{"compound": "MgSi12", "system": "2D slab", "method": "PET-OMat-S (machine-learned potential)", "formation enthalpy [eV atom⁻¹]": 0.55}
{"compound": "tetragonal Ta5VAu2", "space_group": "P-4m2, No. 115", "method": "r2SCAN meta-GGA", "formation enthalpy [eV atom⁻¹]": -0.07}
{"compound": "orthorhombic TaCoSi", "space_group": "Pnma, No. 62", "method": "DFT-LDA", "remark": "doubtful: it includes the strain energy of another functional's geometry", "formation enthalpy [eV atom⁻¹]": -0.82}
{"compound": "hexagonal V2InN", "space_group": "P63/mmc, No. 194", "method": "DFT-LDA", "remark": "doubtful: it includes the strain energy of another functional's geometry", "formation enthalpy [eV atom⁻¹]": -0.86}
{"compound": "hexagonal ZnGa2SiO6", "space_group": "P-6m2, No. 187", "method": "r2SCAN+D3(BJ)", "formation enthalpy [eV atom⁻¹]": -2.02}
{"compound": "tetragonal SrEuAg4Sn4", "space_group": "P4mm, No. 99", "method": "SevenNet-l3i5 (machine-learned potential)", "formation enthalpy [eV atom⁻¹]": -0.37}
{"compound": "tetragonal U2Ta", "space_group": "I4/mmm, No. 139", "method": "HSE06 hybrid DFT", "formation enthalpy [eV atom⁻¹]": 0.19}
{"compound": "orthorhombic Ca3P2O8", "space_group": "Cmce, No. 64", "method": "DFT (PBEsol)", "formation enthalpy [eV atom⁻¹]": -2.87, "observed": "Ca3P2O8 (phase not stated): formation enthalpy -4116 kJ/mol (298 K)"}
{"compound": "orthorhombic Tl2FeSe2", "space_group": "Ibam, No. 72", "method": "DFT (PBEsol)", "remark": "not the ground state; doubtful: it relaxed to a cell whose proportions differ from the given one's by over 8%", "formation enthalpy [eV atom⁻¹]": -0.21}
{"compound": "monoclinic LiSeAsTe", "space_group": "Cm, No. 8", "method": "DFT (PBEsol)", "formation enthalpy [eV atom⁻¹]": -0.40}
{"compound": "Zr4FeNiAs2", "space_group": "Pm", "method": "MS2", "remark": "doubtful: it includes the strain energy of another functional's geometry", "formation enthalpy [eV atom⁻¹]": -0.82}
{"compound": "monoclinic Hf2NbS5Te", "space_group": "Cm, No. 8", "method": "RPA@r2SCAN", "formation enthalpy [eV atom⁻¹]": -1.44}